Computed values

Calculations on dwornikite (H₂NiSO₅) with DFT (LDA) yield a largest spin moment on one atom of 1.598 μB.
With DFT-PBE, we obtain for Zr₂VRu₃Si₃ (space group Amm2) (+1.8% shear strain between [100] and [010]) (remark: doubtful: differences from other cells or methods may come from unequal k-meshes, smearings or other settings) a largest spin moment on one atom of 0.970 μB.
With PBE+U, we obtain for KCdMnF6 (space group Imma) a largest spin moment on one atom of 3.830 μB.
Calculations on Na₁₄Mn₂O₉ (space group P3̄) with DFT-r2SCAN yield a largest spin moment on one atom of 4.380 μB.